Task: estimate the DFT-PBEsol result for the band of the umbrella of CH3 bonded to Si (3 modes per cell) at the reacting site after the step O-H* + SiMe3(NMe2) → O-SiMe3* + HNMe2 on Si(100)-(2×1) with coadsorbed OH and H (one pair per dimer, all OH along one edge of the dimer row) (1.2 nm² surface cell) (remark: not checked against measurements; the product may have lower forms).
Answer: infrared intensity (per cell, field normal to the surface) 21 km/mol

Task: estimate the DFT-PBEsol result for the band of the O-H stretch of hydrogen-bonded OH bonded to Si (the lower in wavenumber of 2 such; one mode per cell) on SiO₂ (amorphous, surface OH: 4.1 nm⁻²) (1.5 nm² surface cell) (remark: not checked against measurements; one small patch, and a learned potential made the glass).
Answer: infrared intensity (per cell, field normal to the surface) 0.2 km/mol

Q: What does rev-vdW-DF2 give for the band of the Si-N stretch of NH2 bonded to Si (mixed with the motion of the slab's own bonds; one mode per cell) at the reacting site after the step N-H* + SiMe2(NMe2)2 → N-SiMe(NMe2)2* + CH4 on (0001)-oriented β-Si₃N₄ with 6.0 NH₂ and 6.0 NH surface species per nm² (1.5 nm² surface cell) (remark: not checked against measurements; the product may have lower forms)?
A: The infrared intensity (per cell, field normal to the surface) is 9.8 km/mol.

Q: What does rev-vdW-DF2 give for the band of the Hf-O stretch of OH bonded to Hf (3 modes per cell) on hydroxylated m-HfO₂(1̄11) with 2.3 terminal OH, 2.3 bridging OH and 2.3 adsorbed H₂O per nm² (1.3 nm² surface cell) (remark: not checked against measurements; less sure, as it couples to atoms that were held)?
A: The infrared intensity (per cell, field normal to the surface) is 42 km/mol.